[transition-state theory on ωB97M-V//r2SCAN+rVV10] amino-functionalized HfO2(001) (monoclinic phase, μ-NH2 coverage 3.8/nm², μ-OH coverage 3.8/nm²), reaction MoO2Cl2 → MoO2Cl* + Cl*, 1.06 nm² cell, gas at 10 Pa (remark: r2SCAN+rVV10 missed its lab check on sticking probabilities; a lower path may exist; the product can fall back, so it assumes a further step that takes 1 s; the slab has a lower form): log10 of the net rate per site in s⁻¹, ignoring competing reactions (150 °C) = -4.2, log10 of the net rate per site in s⁻¹, ignoring competing reactions (250 °C) = -3.4, log10 of the net rate per site in s⁻¹, ignoring competing reactions (350 °C) = -2.9, log10 of the net rate per site in s⁻¹, ignoring competing reactions (450 °C) = -3.2
[transition-state theory on r2SCAN+rVV10] bare TiN(100), reaction Ru(tmm)(CO)3 → Ru(tmm)(CO)2* + CO* (Ru(tmm)(CO)3 = tricarbonyl(trimethylenemethane)ruthenium) at a full inhibitor layer of butylsilane (bound by SiH3(nBu) → SiC4H11* + ½ H2; 5.6 per nm²), 1.78 nm² cell, gas at 10 Pa (remark: not checked against measurements; from a constrained structure, not a true saddle; its electronic state is in doubt; the final products' energy is unknown; with estimated vibrations): log10 of the net rate per site in s⁻¹, ignoring competing reactions (150 °C) = -64.8, log10 of the net rate per site in s⁻¹, ignoring competing reactions (250 °C) = -52.9, log10 of the net rate per site in s⁻¹, ignoring competing reactions (350 °C) = -44.8
[HSE06-D3(BJ)//r2SCAN+rVV10] a-SiO2 with a surface OH coverage of 4.1 per nm², reaction O-H* + MoCl5 → O-MoCl4* + HCl at a full inhibitor layer of (dimethylamino)dimethyl(octyl)silane (bound by SiMe2(nOct)(NMe2) + H* → SiC10H23* + C2H7N; 2.8 per nm²), 1.45 nm² cell (remark: not checked against measurements; one patch of a glass that a learned potential made; the slab has a lower form): reaction energy (from the separated reactants to the adsorbed products) = 2.35 eV
[rev-vdW-DF2//r2SCAN+rVV10] W(110), with half a layer of O in threefold hollows (2×1), reaction Hf(NMe2)4 → C8H23HfN4* + H* (by C-H scission, on the surface's metal atoms; Hf(NMe2)4 = tetrakis(dimethylamido)hafnium) at a full inhibitor layer of aniline (bound by aniline → C6H6N* + ½ H2; 3.5 per nm²), 1.70 nm² cell (remark: not checked against measurements; a product has no bond to the surface, and might desorb): reaction energy (from the separated reactants to the adsorbed products) = 0.11 eV
[transition-state theory on r2SCAN+rVV10] bare Cu(111), TiI4 adsorbed on a full inhibitor layer of butanethiol (bound by BuSH → C4H9S* + ½ H2; 6.1 per nm²), less one molecule per cell,, 1.48 nm² cell (remark: not checked against measurements; with estimated vibrations): Arrhenius activation energy of molecular desorption (400 °C) = 0.80 eV, log10 of the prefactor of molecular desorption in s⁻¹ (400 °C) = 17.4, log10 of the rate constant of molecular desorption in s⁻¹ (250 °C) = 9.7, log10 of the rate constant of molecular desorption in s⁻¹ (400 °C) = 11.4, log10 of the rate constant of molecular desorption in s⁻¹ (550 °C) = 12.5